First-principles data

Task: estimate the DD-RSH-CAM result for S vacancy in Tl3Cu3Ta2S8 (C2) (site 4c at 0.17 1.0 0.93) (remark: further charges may be stable).
Answer: (+2/+1) thermodynamic transition level above the valence band edge 0.83 eV, (+2/+1) thermodynamic transition level below the conduction band edge 2.27 eV, (+1/0) thermodynamic transition level above the valence band edge 1.53 eV, (+1/0) thermodynamic transition level below the conduction band edge 1.57 eV, (0/-1) thermodynamic transition level above the valence band edge 2.81 eV and (0/-1) thermodynamic transition level below the conduction band edge 0.29 eV

Task: estimate the r²SCAN with HSE06 band edges result for an O_Bi center in antiperovskite BiCa3N (Pm-3m).
Answer: (+1/0) thermodynamic transition level above the valence band edge 0.57 eV and (+1/0) thermodynamic transition level below the conduction band edge 0.48 eV

Q: What does r²SCAN+rVV10 with HSE06 band edges give for a V_Ag center in Ag2Ga2SeTe3 (C2)?
A: The (0/-1) thermodynamic transition level above the valence band edge is 0.03 eV and the (0/-1) thermodynamic transition level below the conduction band edge is 1.23 eV.

Task: estimate the hybrid DFT (HSE06) result for an Al_Mg center in CdMgTe2 (P-4m2).
Answer: (+1/0) thermodynamic transition level above the valence band edge 2.34 eV and (+1/0) thermodynamic transition level below the conduction band edge 0.03 eV

Q: What does hybrid DFT (HSE06) give for Mg vacancy in CaMg3SiN4 (I41/a) (site 16f at 0.02 0.09 0.06) (remark: further charges may be stable)?
A: The (+4/+3) thermodynamic transition level above the valence band edge is 0.44 eV, the (+4/+3) thermodynamic transition level below the conduction band edge is 3.26 eV, the (+3/+2) thermodynamic transition level above the valence band edge is 0.52 eV, the (+3/+2) thermodynamic transition level below the conduction band edge is 3.18 eV, the (+2/-1) thermodynamic transition level above the valence band edge is 0.84 eV and the (+2/-1) thermodynamic transition level below the conduction band edge is 2.86 eV.

Task: estimate the r²SCAN+rVV10 with HSE06 band edges result for a V_Bi center in BiCa2NSr (P4/mmm) (remark: further charges may be stable).
Answer: (+1/0) thermodynamic transition level above the valence band edge 0.82 eV and (+1/0) thermodynamic transition level below the conduction band edge 0.01 eV

Task: estimate the PBE0 result for a S_O center in α-quartz silicon dioxide.
Answer: (+1/0) thermodynamic transition level above the valence band edge 1.94 eV

Task: estimate the hybrid DFT (HSE06) result for an O_i center in Bi6O15P2Zn (C2) (remark: further charges may be stable).
Answer: (+3/+2) thermodynamic transition level above the valence band edge 0.69 eV, (+3/+2) thermodynamic transition level below the conduction band edge 3.37 eV, (+2/0) thermodynamic transition level above the valence band edge 1.02 eV, (+2/0) thermodynamic transition level below the conduction band edge 3.03 eV, (0/-2) thermodynamic transition level above the valence band edge 1.56 eV and (0/-2) thermodynamic transition level below the conduction band edge 2.50 eV

Q: What does hybrid DFT (HSE06) give for a H_i center in strontium nitrate (Pa-3)?
A: The (+1/-1) thermodynamic transition level above the valence band edge is 3.42 eV and the (+1/-1) thermodynamic transition level below the conduction band edge is 2.46 eV.

Q: What does hybrid DFT (HSE06) give for a La_Zn center in La2MgTe5Zn (Cmc21) (remark: further charges may be stable)?
A: The (+1/0) thermodynamic transition level above the valence band edge is 1.34 eV and the (+1/0) thermodynamic transition level below the conduction band edge is 0.04 eV.

Q: What does r²SCAN+rVV10 with HSE06 band edges give for a V_Sb center in stibioclaudetite (AsO3Sb) (P21/c) (remark: further charges may be stable)?
A: The (+1/-1) thermodynamic transition level above the valence band edge is 1.84 eV, the (+1/-1) thermodynamic transition level below the conduction band edge is 2.65 eV, the (-1/-3) thermodynamic transition level above the valence band edge is 2.22 eV and the (-1/-3) thermodynamic transition level below the conduction band edge is 2.28 eV.

Task: estimate the DFT (r2SCAN) result for the H_i-H_i complex in 3C-silicon carbide.
Answer: (+2/0) thermodynamic transition level above the valence band edge 0.41 eV

Task: estimate the hybrid DFT (HSE06) result for a Ni_Ag center in Ag3NO3Se (R3c).
Answer: (+1/0) thermodynamic transition level above the valence band edge 1.42 eV and (+1/0) thermodynamic transition level below the conduction band edge 0.43 eV

Q: What does hybrid DFT (HSE06) give for a H_i center in O8RhSr4Ta (Cmmm)?
A: The (+1/0) thermodynamic transition level above the valence band edge is 2.43 eV, the (+1/0) thermodynamic transition level below the conduction band edge is 1.07 eV, the (0/-1) thermodynamic transition level above the valence band edge is 2.50 eV and the (0/-1) thermodynamic transition level below the conduction band edge is 1.00 eV.

Task: estimate the r²SCAN+rVV10 with HSE06 band edges result for Cd vacancy in HgCd7Te8 (F-43m) (site 24g at 0.0 0.25 0.25).
Answer: (0/-2) thermodynamic transition level above the valence band edge 0.44 eV and (0/-2) thermodynamic transition level below the conduction band edge 0.84 eV

Task: estimate the r²SCAN with HSE06 band edges result for a Co_Lu center in Bi3LuO6 (R-3) (Wyckoff position 3a (0, 0, 0)) (remark: further charges may be stable; Its formation energy is below zero at every Fermi level, so either the crystal takes up this defect in bulk, or a competing phase that would limit it isn't listed).
Answer: (+2/+1) thermodynamic transition level above the valence band edge 0.52 eV, (+2/+1) thermodynamic transition level below the conduction band edge 2.94 eV, (+1/0) thermodynamic transition level above the valence band edge 0.84 eV, (+1/0) thermodynamic transition level below the conduction band edge 2.62 eV, (0/-1) thermodynamic transition level above the valence band edge 1.73 eV and (0/-1) thermodynamic transition level below the conduction band edge 1.73 eV

Q: What does DD-RSH-CAM give for a N_O center in strontium gallium tantalate (I4/m) (on the 4e position, fractional coordinates 0, 0, 0.25) (remark: further charges may be stable)?
A: The (+3/+2) thermodynamic transition level above the valence band edge is 1.37 eV, the (+3/+2) thermodynamic transition level below the conduction band edge is 5.61 eV, the (+2/0) thermodynamic transition level above the valence band edge is 2.43 eV, the (+2/0) thermodynamic transition level below the conduction band edge is 4.54 eV, the (0/-1) thermodynamic transition level above the valence band edge is 2.69 eV and the (0/-1) thermodynamic transition level below the conduction band edge is 4.28 eV.

Q: What does r²SCAN with HSE06 band edges give for Al on Si's site in Cu2CdSiSe3S (Cm)?
A: The (0/-1) thermodynamic transition level above the valence band edge is 0.08 eV and the (0/-1) thermodynamic transition level below the conduction band edge is 1.60 eV.

Task: estimate the hybrid DFT (HSE06) result for Mg on Hf's site next to Si on Hf's site in monoclinic HfO2 (P21/c) (remark: some electrons of Mg_Hf–Si_Hf(-3) may be the host's own).
Answer: (-2/-3) thermodynamic transition level above the valence band edge 5.02 eV and (-2/-3) thermodynamic transition level below the conduction band edge 0.66 eV

Q: What does DD-RSH-CAM give for an Al_Sn center in tin(IV) selenite (P21/c) (remark: further charges may be stable)?
A: The (0/-1) thermodynamic transition level above the valence band edge is 1.64 eV and the (0/-1) thermodynamic transition level below the conduction band edge is 5.10 eV.

Task: estimate the r²SCAN+rVV10 with HSE06 band edges result for a Co_Ca center in AsBi2Ca6P (P21/c) (on the 4e position, fractional coordinates 0.14, 0.04, 0.25).
Answer: (+2/+1) thermodynamic transition level above the valence band edge 0.06 eV, (+2/+1) thermodynamic transition level below the conduction band edge 1.31 eV, (+1/0) thermodynamic transition level above the valence band edge 0.24 eV, (+1/0) thermodynamic transition level below the conduction band edge 1.13 eV, (0/-1) thermodynamic transition level above the valence band edge 1.04 eV and (0/-1) thermodynamic transition level below the conduction band edge 0.33 eV

Task: estimate the DD-RSH-CAM result for a V_F center in FRhS (P3m1).
Answer: (0/-1) thermodynamic transition level above the valence band edge 1.70 eV and (0/-1) thermodynamic transition level below the conduction band edge 0.68 eV

Q: What does r²SCAN+rVV10 with HSE06 band edges give for a P_Se center in AgRbSe4 (P212121) (Wyckoff position 4a (0.14, 0.36, 0.82))?
A: The (+1/0) thermodynamic transition level above the valence band edge is 0.48 eV, the (+1/0) thermodynamic transition level below the conduction band edge is 1.47 eV, the (0/-1) thermodynamic transition level above the valence band edge is 1.03 eV and the (0/-1) thermodynamic transition level below the conduction band edge is 0.91 eV.

Q: What does r²SCAN with HSE06 band edges give for La on Ca's site in Ca2(Se2O5)(SeO3) (P-1) (site 2i at 0.26 0.54 0.65)?
A: The (+1/-1) thermodynamic transition level above the valence band edge is 3.13 eV and the (+1/-1) thermodynamic transition level below the conduction band edge is 1.79 eV.

Task: estimate the r²SCAN+rVV10 with HSE06 band edges result for a Se_Si center in silicon diselenide (P21/c) (on the 4e position, fractional coordinates 0.12, 0.06, 0.12) (remark: further charges may be stable).
Answer: (+2/0) thermodynamic transition level above the valence band edge 0.56 eV, (+2/0) thermodynamic transition level below the conduction band edge 2.68 eV, (0/-1) thermodynamic transition level above the valence band edge 2.01 eV, (0/-1) thermodynamic transition level below the conduction band edge 1.23 eV, (-1/-2) thermodynamic transition level above the valence band edge 2.41 eV and (-1/-2) thermodynamic transition level below the conduction band edge 0.83 eV

Q: What does hybrid DFT (HSE06) give for interstitial H in Ca6GaN5 (P63/mcm)?
A: The (+1/0) thermodynamic transition level above the valence band edge is 1.60 eV and the (+1/0) thermodynamic transition level below the conduction band edge is 0.03 eV.

Task: estimate the r²SCAN+rVV10 with HSE06 band edges result for vanadium incorporated on the yttrium sublattice in BiSe3Y (P21/m).
Answer: (+1/0) thermodynamic transition level above the valence band edge 0.27 eV, (+1/0) thermodynamic transition level below the conduction band edge 1.65 eV, (0/-1) thermodynamic transition level above the valence band edge 0.94 eV and (0/-1) thermodynamic transition level below the conduction band edge 0.97 eV

Task: estimate the r²SCAN+rVV10 with HSE06 band edges result for a V_As center in α-arsenic tritelluride (Wyckoff 4i, at 0.12 0 0.44 in direct coordinates) (remark: From another starting structure this defect rearranged the whole cell, so a lower form exists, its energies are upper limits, and its levels may be wrong).
Answer: (+1/-3) thermodynamic transition level above the valence band edge 0.40 eV and (+1/-3) thermodynamic transition level below the conduction band edge 0.36 eV

Task: estimate the r²SCAN with HSE06 band edges result for Al on Zn's site in ZnAu2F8 (P21/c) (remark: further charges may be stable).
Answer: (+1/0) thermodynamic transition level above the valence band edge 2.68 eV and (+1/0) thermodynamic transition level below the conduction band edge 1.23 eV

Q: What does r²SCAN with HSE06 band edges give for a Li_Ca center in Ca4GeN4 (P21/c) (on the 4e position, fractional coordinates 0.42, 0.24, 0.46)?
A: The (+3/0) thermodynamic transition level above the valence band edge is 0.65 eV, the (+3/0) thermodynamic transition level below the conduction band edge is 1.81 eV, the (0/-1) thermodynamic transition level above the valence band edge is 0.68 eV and the (0/-1) thermodynamic transition level below the conduction band edge is 1.78 eV.

Q: What does r²SCAN with HSE06 band edges give for Pb on Bi's site in Bi3Al5O12 (Ia-3d)?
A: The (0/-1) thermodynamic transition level above the valence band edge is 1.29 eV and the (0/-1) thermodynamic transition level below the conduction band edge is 3.07 eV.

Task: estimate the r²SCAN with HSE06 band edges result for a La_Ca center in calcium titanium silicate (C2/c) (remark: further charges may be stable).
Answer: (+1/0) thermodynamic transition level above the valence band edge 3.93 eV and (+1/0) thermodynamic transition level below the conduction band edge 0.75 eV